amorphous Ru₅₀Zr₅₀ with one zirconium atom removed, mean value over the sites sampled by RPBE on r²SCAN geometries (remark: not checked against measurements; a learned potential made the glass; only 1 site gave a value; sites were chosen for an easy hop of the host's atom) => Zr–vacancy exchange barrier for a neighbouring Zr atom 0.33 eV
a vacancy of Zr in amorphous Cu50Zr50, mean over sites by DFT-r2SCAN (remark: not checked against measurements; a learned potential made the glass; only 1 site gave a value; sites were chosen for an easy hop of the host's atom) => Zr–vacancy exchange barrier for a neighbouring Zr atom 0.26 eV